## hafnium oxide (Pca21), Y substitutional on Hf neighboring a vacancy on the O sublattice, charge 0, spin 1/2, on the O site with 3 Hf at a mean 2.10 Å, about C1 symmetry, nucleus: O with 4 Hf at 2.09 to 2.33 Å, 2.2 Å from the atom with the most spin
DD-PBE0 on HSE06 geometries results
remark: the electron may be partly the host's own; the sign means little, as η is near 1
quadrupole coupling eQVzz/h of ¹⁷O: 0.96 MHz